First-principles data

HSE06-D3(BJ) on r2SCAN+rVV10 geometries predicts that a bilayer of GaSe-type Ga2SSe (S-Ga-Ga-Se from the bottom) midway between AbbA BaaB and AbbA CbbC stacking (sites lettered from the bottom, anions in capitals) (remark: not checked against measurements; sensitive to the layer spacing, which this method didn't relax) has an energy relative to AbbA BaaB stacking of 17.67 meV per unit cell.